DFT results

vdW-DF3-opt1 run on CsNaS₂Zn, (001)-oriented film, ca. 8 Å thick, in the ordered crystal's own setting finished: electron affinity χ = 2.5 eV
SCAN+rVV10 run on F₆Fr₂InNa in Fm3̄m, (1 1 0) slab, film thickness 12.7 Å finished: electron affinity χ = 2.3 eV
HISS+SOC run on Pt3Se4Te2 in Cm, sheet, 1 layer (remark: doubtful: this k-mesh is coarse for a metal) finished: electron affinity χ = 3.9 eV
LDA run on H₆Li₂O₆Pt in P3̄, two-dimensional structure, thickness 1 layer finished: electron affinity χ = 1.8 eV